{"formula": "manganese dioxide (MnO2)", "sg": "Fd-3m", "case": "element: Na", "xc": "r2SCAN+U", "calculated band gap after filling with sodium [eV]": 0.92}